DFT results

[GFN1-xTB (tight binding)] lonsdaleite-type Sn, -1% biaxial strain in the (0001) plane: energy relative to the unstrained cell = 2.125 meV/atom, mean in-plane stress, positive in tension = -1.042 GPa
[MACE-MPA-0 (machine-learned potential)] CaV₂O₆ [C2/m], -1% uniaxial strain along [001] (remark: doubtful: it relaxed to a cell whose proportions differ from the given one's by over 8%): energy relative to the unstrained cell = 0.227 meV/atom, uniaxial stress, positive in tension = -0.449 GPa
[AM05] ordered BeTe₀.₇₅Se₀.₂₅ [Amm2], +2% biaxial strain in the (010) plane: energy relative to the unstrained cell = 5.283 meV/atom, mean in-plane stress, positive in tension = 1.922 GPa
[SevenNet-l3i5+D3(BJ) (machine-learned potential)] chalcopyrite MgSiAs₂, +1.5% biaxial strain in the (001) plane: energy relative to the unstrained cell = 1.751 meV/atom, mean in-plane stress, positive in tension = 0.809 GPa
[DFT (r2SCAN)] monoclinic WO₃ [P2₁/c], -2% uniaxial strain along [100]: energy relative to the unstrained cell = -0.283 meV/atom, uniaxial stress, positive in tension = -0.920 GPa
[DFT (r2SCAN)] YScO₄ [Cm], +1% biaxial strain in the (010) plane: energy relative to the unstrained cell = 1.667 meV/atom, mean in-plane stress, positive in tension = 2.299 GPa
[MACE-MPA-0 (machine-learned potential)] NiAuIn [Imma], +1% uniaxial strain along [010]: energy relative to the unstrained cell = 0.353 meV/atom, uniaxial stress, positive in tension = 0.598 GPa
[DFT (PBEsol)] ordered Cs₀.₅Li₀.₅I [P4/nmm], +3% uniaxial strain along [001]: energy relative to the unstrained cell = 2.374 meV/atom, uniaxial stress, positive in tension = 0.601 GPa
[DFT (r2SCAN)] ordered Hf₀.₅Zr₀.₅O₂ [Cmmm], +1.5% biaxial strain in the (100) plane: energy relative to the unstrained cell = 9.448 meV/atom, mean in-plane stress, positive in tension = 8.049 GPa
[r²SCAN+SOC] Cu2GaBS4 [I-4], +3% uniaxial strain along [100]: energy relative to the unstrained cell = 4.104 meV/atom, uniaxial stress, positive in tension = 2.743 GPa
[DFT (r2SCAN)] Be₂Hg₂STe₃ [Pmm2], -3% biaxial strain in the (001) plane, other dimensions held: energy relative to the unstrained cell = 18.22 meV/atom, mean in-plane stress, positive in tension = -3.963 GPa
[DFT (PBEsol)] ordered MgSe₀.₂₅Te₀.₇₅ [I4̄2m], +0.8% biaxial strain in the (001) plane: energy relative to the unstrained cell = 0.412 meV/atom, mean in-plane stress, positive in tension = 0.266 GPa
[DFT (r2SCAN)] MgCN₂ [R3̄m], +1% biaxial strain in the (0001) plane: energy relative to the unstrained cell = 1.224 meV/atom, mean in-plane stress, positive in tension = 1.771 GPa
[DFT (r2SCAN)] BeCu₂SnTe₄ [I4̄], -1.6% uniaxial strain along [100]: energy relative to the unstrained cell = 1.053 meV/atom, uniaxial stress, positive in tension = -0.768 GPa
[PET-OMAD-S (machine-learned potential)] rock-salt MgSe [Fm-3m], +1.2% uniaxial strain along [001]: energy relative to the unstrained cell = 0.971 meV/atom, uniaxial stress, positive in tension = 1.249 GPa
[mBEEF] InBN2 [P-4m2], +3% uniaxial strain along [001], other dimensions held: energy relative to the unstrained cell = 11.00 meV/atom, uniaxial stress, positive in tension = 12.37 GPa